DFT results

crystal & space group & theory & ratio of the DOS at E_F to the average DOS on the emptier side & average density of states on the emptier side [per eV per atom] \\
\hline
LaRhZn & Pnma & r²SCAN & 1.04 & 0.47 \\